Calculated properties

cubic Ir2PbS4 [Fd-3m, No. 227]
functional: DFT (r2SCAN)
density ρ: 8.06 g cm⁻³
energy relative to competing phases: 138 meV/atom
cohesive energy (E_coh): 4.55 eV per atom

tetragonal Be2Fe5Ta3 [P4/mbm, No. 127]
functional: DFT (r2SCAN)
volume: 12.1 Å³ per atom

LuYSc2O6 [R-3]
functional: DFT (r2SCAN)
bulk modulus K: 169 GPa

LiAlC [F-43m]
functional: hybrid DFT (HSE06)
calculated direct band gap: 4.41 eV

orthorhombic Ag4Pd5Y(0 1 0) surface [Cmmm, No. 65]
functional: DFT (r2SCAN)
WF: 4.50 eV

monoclinic AsCuGa2O6(1 1 0) surface [C2/c, No. 15]
functional: DFT (r2SCAN)
surface energy per unit area: 0.71 J/m2

LiScTe2 [P3m1], interstitial H
functional: DFT (r2SCAN)
binding energy (BE) of one additional H atom: -1.44 eV
volume occupied by a single inserted H atom: 2.9 Å^3
ΔM_tot of the cell on adding one H atom: 1 μB

Mn15Si8O32 [P1]
functional: r2SCAN+U
G-modulus: 51 GPa
elastic modulus (E): 135 GPa

orthorhombic AlNdNi [Pnma, No. 62]
functional: DFT (r2SCAN)
density ρ: 6.64 g cm⁻³
energy relative to competing phases: -2 meV/atom
D(E_F): 0.40 per eV per atom

CsAlTe2 [C2/c], (010) surface
functional: DFT (r2SCAN)
VBM depth below vacuum: 4.46 eV

orthorhombic BNiPt2 [Pnma, No. 62]
functional: DFT (r2SCAN)
remark: the magnetic order is undecided
maximum atomic magnetic moment μ_max: 0.46 μB
net magnetization: 0.13 T
abs(P(E_F)): 45 %
E(lowest non-FM order) − E(FM): 3 meV per magnetic atom

K2PdS [P3121]
functional: hybrid DFT (HSE06)
calculated direct band gap: 1.91 eV
calculated band gap with SOC: 1.62 eV
density ρ: 3.32 g cm⁻³
energy relative to competing phases: 178 meV/atom

WRu2Os [Cmcm], slab: large
functional: RPBE
remark: −1.19 eV on another face
DFT (RPBE) adsorption energy for N*: -0.68 eV

orthorhombic LiNb5O10Sr2 [Cmc21, No. 36]
functional: hybrid DFT (HSE06)
calculated E_g: 2.03 eV

trigonal Al2Co3Ti [P-3m1, No. 164]
functional: DFT (r2SCAN)
volume: 11.9 Å³ per atom

Ba3Sr6Mg6Cu6As4P8 [C2/m]
functional: hybrid DFT (HSE06)
volume: 23.1 Å³ per atom

monoclinic ordered Ba0.25Ca1.75N [P21/m, No. 11]
functional: r2SCAN+rVV10
magnetic moment per atom: 0.00 μ_B/atom

hexagonal magnesium monoxide(10-17) surface [P63/mmc, No. 194]
functional: DFT (r2SCAN)
remark: may be polar
surface energy per unit area: 2.25 J/m2
measured: MgO (Fm-3m): mean surface energy 1.2 J/m² (approximate)

monoclinic As8CoFe3 [P2/m, No. 10]
functional: DFT (r2SCAN)
formation energy: -0.17 eV per atom

hexagonal Ca2Mo3O8 [P63mc, No. 186]
functional: DFT (r2SCAN)
volume: 12.6 Å³ per atom

monoclinic ordered Mg0.75Zn1.25PtO4(2 0 1) surface [Cm, No. 8]
functional: DFT (r2SCAN)
remark: may be polar
surface energy per unit area: 1.69 J/m2

orthorhombic AlNaO4Zr [Pnma, No. 62]
functional: hybrid DFT (HSE06)
calculated E_g: 5.86 eV

cubic AuHfIn [F-43m, No. 216]
functional: DFT-PBEsol
G-modulus: 58 GPa
elastic modulus (E): 151 GPa

monoclinic ordered PtSb0.5As1.5 [P21, No. 4]
functional: r2SCAN+rVV10
G-modulus: 90 GPa
elastic modulus (E): 223 GPa